Simulation summary

Crystal & Symmetry & System & Theory & Remark & Result \\
\hline
(10-10) ZrTiInN surface & P-3m1 & terminated by In (out of ZrTiIn), with ZrTi (out of ZrTiIn) and 2 N beneath & r2SCAN meta-GGA & - & In surface-atom displacement along the outward normal, referenced to the slab center -0.07 Å \\
(0 0 1) Ba2P2TeO9 surface & P-1 & Te-terminated, with O beneath, from the bulk band edges & r2SCAN meta-GGA & - & ionization potential 6.22 eV \\
(1 0 1) In2BiSb surface & I-42d & terminated by half a plane of In, with Bi beneath & r²SCAN+rVV10 & - & average surface energy 0.67 J m⁻²; average isotropic surface stress (positive = tensile) 0.9 N/m \\
AgCuHgSiSe4 & I-4 & Mn at the Cu position & r²SCAN with HSE06 band edges & further charges may be stable & number of unpaired spins in charge state +1 5 \\
AgAlGe2O6 & C2/c & (110) surface, ending in half a plane of O over half a plane of O and Ag & r2SCAN meta-GGA & - & filled surface-state position with respect to the VB maximum 1.36 eV; direction-averaged surface stress (tensile positive) 1.5 N/m \\
ordered ZnSe0.25S0.75 & P-43m & neutral Se vacancy, Se-rich limit & r2SCAN meta-GGA & - & defect formation enthalpy ΔHf 3.85 eV \\
AlN & F-43m & self-localized electron & r2SCAN meta-GGA & no self-trapped carrier was found & self-trapping energy EST 0.00 eV \\
monoclinic ZrO2 & P21/c & Sr on Zr's site next to a vacancy of O & HSE06 hybrid DFT & - & metastable donor level (0/+) above Ev 0.54 eV; metastable donor ionization energy (0/+) 4.67 eV \\